Simulation summary

Formula & Space group & Method & Result \\
\hline
tetragonal ordered CuGa$_{0.5}$Al$_{0.5}$Se$_{2}$ & #82 & r2SCAN meta-GGA & electron DOS mass 0.13 mₑ; m*$_{e}$ along the lightest axis 0.13 mₑ; maximum directional electron effective mass 0.14 mₑ; splitting between the lowest and next conduction bands at the conduction band minimum 1.16 eV; hole density-of-states effective mass 0.91 mₑ; smallest principal effective mass of holes 0.62 mₑ \\
monoclinic CsCd$_{4}$As$_{2}$I$_{3}$ & #5 & r2SCAN+rVV10 & electron DOS mass 0.12 mₑ; m*$_{e}$ along the lightest axis 0.11 mₑ; maximum directional electron effective mass 0.15 mₑ; splitting between the lowest and next conduction bands at the conduction band minimum 2.42 eV; hole density-of-states effective mass 1.50 mₑ; smallest principal effective mass of holes 0.68 mₑ \\
monoclinic Ag$_{2}$GaSe$_{2}$I & #9 & r2SCAN+rVV10 & electron DOS mass 0.14 mₑ; m*$_{e}$ along the lightest axis 0.12 mₑ; maximum directional electron effective mass 0.17 mₑ; splitting between the lowest and next conduction bands at the conduction band minimum 1.20 eV; hole density-of-states effective mass 0.94 mₑ; smallest principal effective mass of holes 0.30 mₑ \\
LiIBr₂ & P4₂/m & r2SCAN+D4 & electron DOS mass 4.37 mₑ; smallest vertical gap to the next band up among states near the conduction band edge 0.05 eV; m*$_{e}$ along the lightest axis 0.57 mₑ; maximum directional electron effective mass 5.31 mₑ; splitting between the lowest and next conduction bands at the conduction band minimum 0.13 eV; hole density-of-states effective mass 1.53 mₑ \\